amorphous indium gallium zinc oxide with an atomic ratio of In:Ga:Zn = 5:1:6, Ga atom (bonded to 4 O; 3.15 Å from the defect) at interstitial H (charge -1; as H on metal; nearest metals In at 1.9 Å, Zn at 1.9 Å, Zn at 2.4 Å, In at 2.5 Å and Ga at 3.2 Å) / r²SCAN (remark: such values missed their lab check; a learned potential made the glass; usually not the lowest form at this charge) / gallium-71 quadrupolar coupling C_Q -18.3 MHz / EFG asymmetry parameter η 0.50
amorphous In-Zn-O with In:Zn = 1:1, In atom (bonded to 6 O; 3.40 Å from the defect) at an O vacancy (charge 0; the missing O was bonded to 1 In and 3 Zn; nearest metals In at 1.5 Å, Zn at 1.7 Å, Zn at 2.4 Å, Zn at 2.4 Å and In at 3.4 Å) / r²SCAN (remark: not checked against measurements; a learned potential made the glass; with the core hole its sign may differ) / initial-state ΔBE(In 1s) vs. the In mean in the defect-free film -0.13 eV / In 1s binding energy shift without final-state effects, relative to the same atom in the absence of the defect -0.19 eV
amorphous InGaZnO4 with 6.9 OH per nm², reaction O-InMe(dmp)* + H2O → O-In(OH)(dmp)* + CH4 (co-reactant's ligand exchange; following O-H* + InMe2(dmp) → O-InMe(dmp)* + CH4; the grafted In is bonded to two O of the surface; dmp = 3-dimethylaminopropyl), 1.16 nm² cell / rev-vdW-DF2//r²SCAN+rVV10 (remark: r2SCAN+rVV10 missed its lab check on barriers; one patch of a glass that a learned potential made; the barrier may be largely the molecule's release from another site) / E_act (adsorbed reactants → TS) 1.44 eV / transition-state energy relative to the separated reactants 0.67 eV / backward activation energy from the adsorbed product complex 1.48 eV
bixbyite In2O3 [Ia-3], Mg on In's site next to a vacancy of In, charge 0, spin 1, on the In site with 6 O at a mean 2.18 Å and the In site with 6 O at a mean 2.19 Å, about C1 symmetry, nucleus: In with 5 O at 2.09 to 2.16 Å, 2.97 Å from the atom with the most spin / HSE (remark: the isotropic part lacks core polarization) / ¹¹⁵In hyperfine A-tensor eigenvalue with the smallest absolute value -7.59 MHz / A(¹¹⁵In) principal value (second largest in magnitude) -9.61 MHz / ¹¹⁵In hyperfine A-tensor eigenvalue with the largest absolute value -9.91 MHz
dissociation of adsorbed CH3NH into adsorbed CH3 and NH on the Si-terminated (112) surface of tetragonal MoSi2 / harmonic transition-state theory on RPBE//rev-vdW-DF2 / log10 kf(200 °C) in s⁻¹ -11.5 / log10 kf(300 °C) in s⁻¹ -7.2 / log10 kf(400 °C) in s⁻¹ -4.2 / log10 kb (s⁻¹ per site, unit coverages) at 300 °C -12.4
self-trapped holes (a peroxide at charge +2) in amorphous In-Ga-Zn oxide (In:Ga:Zn = 1:2:1), on atoms within a few Å of an O site at the top of the valence band, originally bonded to Ga at 1.88 Å, Zn at 1.95 Å, Zn at 2.00 Å, Zn at 2.08 Å / HISS (remark: a learned potential made the glass; not checked against measurements, and a related check on crystals missed; a single hole may be bound too weakly; one site in one model; includes a lasting rearrangement of the glass; a lower form of another sort isn't counted) / effective U of the defect -1.97 eV
ML MoSe2/ML In2S3 vdW heterostructure (In2S3 in the polar α-In2Se3 phase), 2×2 overlayer on a (√3×√3)R30° polar substrate strained to fit, octahedral side up, substrate P↓ (away from MoSe2) / HSE06 on r²SCAN+rVV10 geometries (remark: not checked against measurements) / valence-band offset ΔEv (MoSe2 minus polar layer) 1.859 eV / MoSe2 VB edge position relative to E_vac below the polar layer -4.127 eV / conduction band offset ΔEc (MoSe2 minus polar layer) 1.593 eV / MoSe2 CBM referenced to the vacuum level on the polar-layer side -2.194 eV
ordered Ga0.125Al0.875N [Cm], Ru in an interstitial position, ordered phase of the alloy, optimal growth conditions for incorporation, Ru chemical potential -0.79 eV relative to its elemental reference / r²SCAN with HSE06 band edges (remark: a lower state may be missing; an unsure finite-size correction; not checked against measurements) / formation energy in the +4 charge state with the Fermi level at the valence band maximum 2.80 eV / formation energy in the +3 charge state with the Fermi level at the valence band maximum 2.33 eV / formation energy in the +2 charge state with the Fermi level at the valence band maximum 3.15 eV / formation energy ΔEf with the Fermi level at the center of the bandgap 8.38 eV
Al1 Ni1 [Pm-3m], (6 -1 1) face, unreconstructed, vicinal to Al-ended (100), lowest-energy edge termination in PBEsol at midway chemical potentials, whose least coordinated atom is Al with 7 neighbours, with 1 fewer Al atom per period than the crystal and its terraces would have / GGA-PBEsol (remark: not checked against measurements) / work function φ 4.2 eV
gas-phase dissociative electron attachment e⁻ + GaCl2(StBu) → GaCl(StBu)⁻ + Cl / r²SCAN-D4//ωB97X-D3(BJ) (remark: not checked against measurements) / thermodynamic threshold energy at 0 K 1.72 eV
anatase polymorph of TiO2 with 2 O-site vacancies and substitution of 2 Ti by Sr per 8 formula units, most stable of the configurations tested, unstressed P-1 structure / LDA (remark: not checked against measurements; the anatase cell is probably only metastable; the anatase cell is partly reconstructed) / calculated energy band gap 2.6 eV
amorphous Ga-Zn oxide (Ga:Zn = 1:2), O atom (bonded to 4 Zn; 2.60 Å from the defect) at interstitial H (charge -1; as a hydroxyl; nearest metals Ga at 2.3 Å, Zn at 2.4 Å, Ga at 2.7 Å, Ga at 2.8 Å and Zn at 2.9 Å) / HSE06 on r²SCAN geometries (remark: such values missed their lab check; a learned potential made the glass; metals trap two of the electrons, and in HSE06 such forms are almost never as stable as charge +1) / ¹⁷O C_Q 5.44 MHz
the 180° domain wall on (10-10) in wurtzite AlN, the zigzag inversion boundary IDB*, at +5% biaxial strain across the polar axis / r²SCAN (remark: not checked against measurements) / γDW 189.1 mJ/m² / energy barrier for domain-wall motion by one step, per unit area 304.6 mJ/m² / ΔP (across the wall) 223.0 μC cm⁻²
•Si≡N3 defect near the Si3N4/GaN(1-100) interface, 5.0 Å into the amorphous Si3N4 from interface 2, total charge 0, reaction: Si• + H2 → Si-H + H / LC-ωPBE (remark: one path at one site in one model; the bonds that change differ from those named; the released atom ends up bonded, not free; an end point may not be fully relaxed; not checked against measurements) / forward barrier height 0.44 eV
surface-fluorinated monoclinic HfO2(001) bearing 7.6 bridging fluorine atoms per square nanometer, surface Hf atom (bonded to 5 O and 2 F; 1.4 Å below the surface's top heavy atom; one of 4 alike) / r²SCAN ΔSCF on r²SCAN+rVV10 geometries (remark: its lab check passed, but had no case like this; one of several forms of this termination; the surface is metastable, as it has a lower form; its calibration, in a metal, may not carry over; less sure for a transition metal in a compound) / EB(Hf 4f7/2) (E_vac = 0, calibrated to one experimental line) 22.87 eV
atomic Cl adsorbed on α-cristobalite SiO2(101) with 4.9 F per nm², adsorbate density 0.61 nm^-2 / RPBE-D3//r²SCAN+rVV10 (remark: not checked against measurements) / ΔE_ads (negative means binding) -0.17 eV / energy of adsorption from half an isolated Cl2 molecule 1.12 eV